Compound & Case & Method & Remark & Result \\
\hline
a parallel bilayer of MoSe2 in AbA BcB stacking & sites lettered from the bottom, anions in capitals, in an applied vertical field D/ε0, positive upward, atoms held fixed & HSE06 on r²SCAN+rVV10 geometries & not checked against measurements & calculated Eg at -2 V/nm 1.682 eV; calculated Eg at 0 V/nm 1.753 eV; calculated Eg at 2 V/nm 1.631 eV \\
R-stacked WS2(top)/MoS2(bottom) bilayer in the AbA CaC registry & sites lettered from the bottom, anions in capitals, strained to a common lattice, in an applied vertical field D/ε0, positive upward, atoms held fixed & LDA & not checked against measurements & calculated Eg at -2 V/nm 1.253 eV; calculated Eg at -1 V/nm 1.258 eV; calculated Eg at -0.4 V/nm 1.256 eV; calculated Eg at 0 V/nm 1.252 eV; calculated Eg at 0.4 V/nm 1.247 eV; calculated Eg at 1 V/nm 1.234 eV \\
an antiparallel bilayer of PtS2 in AbC AcB stacking & sites lettered from the bottom, anions in capitals, in an applied vertical field D/ε0, positive upward, atoms held fixed & HSE06 on r²SCAN+rVV10 geometries & not checked against measurements & calculated Eg at -2 V/nm 1.904 eV; calculated Eg at 0 V/nm 1.944 eV; calculated Eg at 2 V/nm 1.944 eV \\
3R-like WSi2N4 homobilayer with the stacking sequence AbBcBbA BcCaCcB & sites lettered from the bottom, anions in capitals, in an applied vertical field D/ε0, positive upward, atoms held fixed & HSE06 on r²SCAN+rVV10 geometries & not checked against measurements & calculated Eg at -2 V/nm 2.122 eV; calculated Eg at 0 V/nm 2.597 eV; calculated Eg at 2 V/nm 2.378 eV \\
4-monolayer-thick WSe2 film stacked AbA/BcB/AbA/BcB from bottom to top & sites lettered from the bottom, anions in capitals, in an applied vertical field D/ε0, positive upward, atoms held fixed & LDA & not checked against measurements & calculated Eg at -2 V/nm 0.874 eV; calculated Eg at -1 V/nm 0.976 eV; calculated Eg at -0.4 V/nm 1.014 eV; calculated Eg at 0 V/nm 1.024 eV; calculated Eg at 0.4 V/nm 1.020 eV; calculated Eg at 1 V/nm 0.986 eV \\
a 3-layer stack of InSe in AbbA BccB AbbA stacking & sites lettered from the bottom, anions in capitals, in an applied vertical field D/ε0, positive upward, atoms held fixed & HSE06 on r²SCAN+rVV10 geometries & not checked against measurements & calculated Eg at -2 V/nm 1.491 eV; calculated Eg at 0 V/nm 1.630 eV; calculated Eg at 2 V/nm 1.491 eV \\
a parallel bilayer of H-MoTe2 in AbA BcB stacking & sites lettered from the bottom, anions in capitals, in an applied vertical field D/ε0, positive upward, atoms held fixed & HSE06 on r²SCAN+rVV10 geometries & not checked against measurements & calculated Eg at -2 V/nm 1.384 eV; calculated Eg at 0 V/nm 1.467 eV; calculated Eg at 2 V/nm 1.284 eV \\
3-layer WS2 with AbA CaC AbA stacking & sites lettered from the bottom, anions in capitals, in an applied vertical field D/ε0, positive upward, atoms held fixed & LDA & not checked against measurements & calculated Eg at -2 V/nm 1.051 eV; calculated Eg at -1 V/nm 1.099 eV; calculated Eg at -0.4 V/nm 1.113 eV; calculated Eg at 0 V/nm 1.116 eV; calculated Eg at 0.4 V/nm 1.113 eV; calculated Eg at 1 V/nm 1.099 eV \\